Computed values

With RPBE//rev-vdW-DF2, we obtain for COOH_ad on the rhodium (211) facet already bearing Cp ligands at a surface density of 1.7 nm⁻² (1.78 nm² cell) (remark: the same calculation in rev-vdW-DF2 missed its lab check on clean surfaces; the search may have missed a lower arrangement of the layer; the clean surface's cell may differ in width) an adsorption energy relative to that on the clean surface (positive = destabilized) of -0.05 eV.
Calculations on CH₃CH₂O adsorbed on the (0001) surface of Ru precovered with 3.1 Me-amd per nm² (1.59 nm² cell, Me-amd: N,N'-dimethylacetamidinate) with rev-vdW-DF2 (remark: this method missed its lab check on clean surfaces; the clean surface's cell may differ in width) yield an adsorption energy relative to that on the clean surface (positive = destabilized) of 0.88 eV.
With r2SCAN+rVV10//rev-vdW-DF2, we obtain for SiH₃SiH₂SiH₂* on acac-precovered NiSi(111) (mixed Ni–Si termination, 1.9 acac ligands/nm²) (1.54 nm² cell, acac: acetylacetonate) (remark: the same calculation in rev-vdW-DF2 missed its lab check on clean surfaces; the clean surface's cell may differ in width) an adsorption energy relative to that on the clean surface (positive = destabilized) of 0.12 eV.
Calculations on NbF5 adsorbed on Si-terminated NbSi2(10-12) precovered with 5.2 I per nm² (1.53 nm² cell) with r2SCAN+rVV10//rev-vdW-DF2 (remark: the same calculation in rev-vdW-DF2 missed its lab check on clean surfaces; a ligand has nearly left the adsorbed molecule; it binds differently on the clean surface) yield an adsorption energy relative to that on the clean surface (positive = destabilized) of 0.33 eV.
With optB88-vdW//rev-vdW-DF2, we obtain for HCl at Ni-terminated Ni₂Si(100) (δ phase, b < a < c axis convention) precovered by 2.9 PF₃ per nm² (1.05 nm² cell) (remark: the same calculation in rev-vdW-DF2 missed its lab check on clean surfaces; an adsorbed state may be short-lived) an adsorption energy relative to that on the clean surface (positive = destabilized) of -0.05 eV.
With r2SCAN+rVV10//rev-vdW-DF2, we obtain for SiH₃(ads) on Mo(110) with an initial acetylacetonate coverage of 2.3 per nm² (1.75 nm² cell, acac: acetylacetonate) (remark: the same calculation in rev-vdW-DF2 missed its lab check on clean surfaces; the layer has a lower arrangement that the search missed; the clean surface's cell may differ in width) an adsorption energy relative to that on the clean surface (positive = destabilized) of 0.14 eV.
Calculations on Zn(C₂H₅)₂(ads) on Ir(111) with an initial acetylacetonate coverage of 3.1 per nm² (1.61 nm² cell, acac: acetylacetonate) with RPBE//rev-vdW-DF2 (remark: the same calculation in rev-vdW-DF2 missed its lab check on clean surfaces; it may split as it lands; an adsorbed state may be short-lived; the layer has a lower arrangement that the search missed; the search may have missed a lower arrangement of the layer; the clean surface's cell may differ in width; it binds differently on the clean surface) yield an adsorption energy relative to that on the clean surface (positive = destabilized) of 0.27 eV.
With rev-vdW-DF2, we obtain for SiH₂I on Si-terminated CoSi₂(111) with 1.3 iPr-amd nm⁻² preadsorbed (1.49 nm² cell, iPr-amd: N,N'-diisopropylacetamidinate) (remark: this method missed its lab check on clean surfaces; the clean surface's cell may differ in width) an adsorption energy relative to that on the clean surface (positive = destabilized) of 0.03 eV.
Calculations on SiH3CH3 adsorbed on Si-terminated Mo3Si(110) precovered with 17.7 Si per nm² (1.35 nm² cell) with r2SCAN+rVV10//rev-vdW-DF2 (remark: the same calculation in rev-vdW-DF2 missed its lab check on clean surfaces; the search may have missed a lower arrangement of the layer; it binds differently on the clean surface) yield an adsorption energy relative to that on the clean surface (positive = destabilized) of 1.13 eV.
Calculations on SiHCl₃ on CoSi(100), Co/Si-terminated, precovered with EtCp at 1.9 nm⁻² (1.56 nm² cell) with RPBE//rev-vdW-DF2 (remark: the same calculation in rev-vdW-DF2 missed its lab check on clean surfaces; it may split as it lands; a pose with a barely broken bond is lower; an adsorbed state may be short-lived; the clean surface's cell may differ in width; it binds differently on the clean surface) yield an adsorption energy relative to that on the clean surface (positive = destabilized) of 0.38 eV.
With r2SCAN+rVV10//rev-vdW-DF2, we obtain for Al(C₂H₅)₃ adsorbate on the Al-terminated (100) surface of RuAl precovered with 3.1 C₅H₅ per nm² (1.61 nm² cell) (remark: the same calculation in rev-vdW-DF2 missed its lab check on clean surfaces; the clean surface's cell may differ in width; it binds differently on the clean surface) an adsorption energy relative to that on the clean surface (positive = destabilized) of 0.94 eV.
With rev-vdW-DF2, we obtain for adsorbed Si₃H₈ on Si-terminated TaSi₂(101̄2) carrying 7.9 pre-adsorbed Cl per nm² (1.53 nm² cell) (remark: this method missed its lab check on clean surfaces; the surface itself rearranges; the layer rearranges into a lower form than its reference; an adsorbed state may be short-lived; it may split as it lands; may include a further rebuilding of the surface; the clean surface was searched harder than the layer; it binds differently on the clean surface) an adsorption energy relative to that on the clean surface (positive = destabilized) of 0.74 eV.
Calculations on SiH2Cl2 adsorbed on Si-terminated IrSi(011) (axes b < a < c) precovered with 2.5 CH2CHCH2 per nm² (1.57 nm² cell) with RPBE//rev-vdW-DF2 (remark: the same calculation in rev-vdW-DF2 missed its lab check on clean surfaces; an adsorbed state may be short-lived) yield an adsorption energy relative to that on the clean surface (positive = destabilized) of -0.01 eV.